First-principles data

Q: What does optB88-vdW on rev-vdW-DF2 geometries give for an ordered monolayer of the silanetriol C12H28O3Si (O-H* + R-Si(OH)3 → O-Si(OH)2R* + H2O, R = dodecyl) on α-Al2O3(0001) hydroxylated to 15.3 bridge-bonded OH per nm² (remark: this kind of calculation missed its lab check; the silanes aren't cross-linked)?
A: The preferred areal density based on per-molecule energy (3.41 versus 5.11) is 3.41 molecules/nm².

Q: What does rev-vdW-DF2 give for an ordered monolayer of the phosphonic acid C11H23O3P (R-PO(OH)2 → RPO3H* + H*, R = undec-10-enyl, H* on a surface anion) on unmodified HfO2(-111) in the monoclinic phase (remark: this kind of calculation missed its lab check; at one density or more, a proton has passed between the heads, so the equation gives their average form; at one density or more, protons moved, so the layer isn't quite the equation's product)?
A: The preferred areal density based on per-molecule energy (2.29 versus 4.58) is 2.29 molecules/nm².

Task: estimate the rev-vdW-DF2 result for an ordered monolayer of the alkyne C10H18 (R-C≡CH → RCC* + ½ H2, R = octyl) on bare Cu(111) (remark: this kind of calculation missed its lab check).
Answer: most stable coverage by energy per molecule (among 3.64, 4.55 and 5.21) 3.64 molecules/nm²